First-principles data

MgPt2In3 [R3m, No. 160] | PET-OMat-S (machine-learned potential) | lowest optical phonon at the zone centre (negative if imaginary) 48.35 cm⁻¹
ZrGeO4 [Cmmm, No. 65], P = 1.5 GPa | PBEsol | lowest optical phonon at the zone centre (negative if imaginary) 116.9 cm⁻¹ | mean electronic relative permittivity 4.917
Mg3CdZn2Se6 [P3m1, No. 156] | PBEsol | lowest optical phonon at the zone centre (negative if imaginary) 22.77 cm⁻¹
ordered Si0.5Ge0.5 [Fmmm, No. 69] | PBE | lowest optical phonon at the zone centre (negative if imaginary) 108.5 cm⁻¹